Computed values

α-cristobalite SiO2(101) with 4.9 single silanols per nm², band of the O-H stretch of hydrogen-bonded OH bonded to Si (the 3rd highest in wavenumber of 4 such; one mode per cell) at the reacting site before the step Si-O-H* + HfCl4 → Si-O-HfCl3* + HCl (earlier: SiCl4 binds at O-H and loses Cl as HCl, then H2O replaces the grafted group's Cl with OH, releasing HCl (three times)), 1.6 nm² cell by r2SCAN+rVV10 -> mean bond distance of the stretching bonds 0.978 Å, Cartesian interatomic force constant along the bond 41.7 eV/Å², H-bond contact distance between H and O 1.86 Å